CoNi2Cu (space group No. 166)
functional: r2SCAN meta-GGA
volume: 10.8 Å³ per atom